DFT results

BLYP run on (1 0 0)-oriented Hf₅N₄ surface (space group I4/m), 10.6-Å-thick slab finished: average DOS within approximately ±0.2 eV of the Fermi level = 0.480 states/eV per atom